CdTe(001) contacted by ZrGa | r2SCAN | interface energy: 0.14 J/m²
Fm-3m Ba2MgWO6(100) on R-3m CuGaO2(01-12) | r2SCAN+rVV10 with HSE06 band edges | valence offset (film less substrate): -2.21 eV | conduction offset (film less substrate): -0.36 eV
amorphous Al0.8Hf0.2O1.6 on GaN | r2SCAN with hybrid band edges (remark: a learned potential made the glass) | hole barrier: 1.494 eV
Al0.25Ga0.75N/Al0.5625Ga0.4375N heterojunction, (0001) orientation, at the in-plane lattice constant of GaN | HSE06 + SOC | electron barrier from the first layer into the second: 0.387 eV | theoretical first layer's gap: 3.683 eV | theoretical second layer's gap: 4.217 eV
NbRuSb(110) [F-43m] covered by Bi(01-12) [R-3m] | r2SCAN+rVV10 (remark: this method failed a lab check: work of separation) | work of separation: 1.55 J/m²
interface between amorphous Al0.8Zr0.2O1.16N0.29 and 4H-SiC | dielectric-dependent PBE0 (remark: a learned potential made the glass) | theoretical insulator gap: 5.594 eV
H as an interstitial at the interface of SiO2 on 4H-SiC(0001), 1.74×10¹⁴ per cm² | r2SCAN (remark: an idealized interface; this method failed its lab check) | segregation energy (from the interior of 4H-SiC): -0.97 eV
Cr on GaN(10-10) | r2SCAN | interface energy: 2.47 J/m²